Ge(100)-(2×1) with the dangling bond of every dimer atom saturated by one H, surface Ge atom (bonded to H and 2 Ge, and to C of the adsorbate; 0.1 Å above the adsorbate-free surface's top heavy atom) beside reacted InMe3 (split into C2H6In (on Ge) and CH3 (on Ge)), surface coverage 0.78 nm⁻² by HSE06 ΔSCF on r2SCAN+rVV10 geometries (remark: its lab check passed, but had no case like this; a 3p hole stands in for the 3d one; other products may be lower) → EB(Ge 3d5/2) (adsorbate-free surface E_vac = 0, calibrated to one experimental line) 34.14 eV, ΔEB(Ge 3d5/2) relative to the substrate line 0.43 eV